Calculated properties

With HSE, we obtain for B2 caesium bromide a calculated direct gap Eg^dir of 5.55 eV. In the lab, it shows a band gap of 7.3 eV. Calculations on CrF3 (chromic fluoride) (space group R-3c) with B3LYP yield a calculated direct gap Eg^dir of 5.16 eV.